Simulation summary

trigonal plutonium(III) oxysulfide (Pu2O2S) in No. 164, +0.8% [0001] uniaxial strain | HSE | calculated energy band gap: 0.77 eV
orthorhombic Pb2Cd6Se4Te3S in No. 42 | GGA-PBEsol | E_f: -0.40 eV/atom
Ge2SSe in P4/mmm | DFT-LDA | lowest ω_opt(Γ) (< 0 if imaginary): -119.7 cm^-1
orthorhombic HfZr2Pd4Ge2Si2 in No. 71 | DFT-LDA (remark: doubtful: it includes the strain energy of another functional's geometry) | E_f: -0.89 eV/atom
triclinic SbPbF7 in No. 2 | HSE | calculated energy band gap: 5.52 eV
rhombohedral ordered Sn0.5Ge1.5Pb3 in No. 160 | r²SCAN | E_f: 0.24 eV/atom
tetragonal FeAlPb in No. 107 | MS1 | V/N: 18.3 Å3/atom
rhombohedral Ti2Nb2Ge3 in No. 166 | optB86b-vdW | electronic density of states near the Fermi level (within about 0.2 eV): 0.415 states/eV per atom